Calculated properties

orthorhombic FeCo$_5$ (Cmmm, orthorhombic) was studied in r²SCAN, where its theoretical density equals 8.83 g/cm^3, its ΔE vs. competing phases equals 59 meV per atom, its cohesive energy (E$_{coh}$) equals 4.73 eV per atom and its DOS at E$_F$ equals 0.57 per eV per atom. Within r²SCAN, tetragonal BaAg$_2$F$_4$ (I4$_1$/a, tetragonal) is found to have a theoretical density of 5.79 g/cm^3, a ΔE vs. competing phases of 46 meV per atom and a cohesive energy (E$_{coh}$) of 4.02 eV per atom.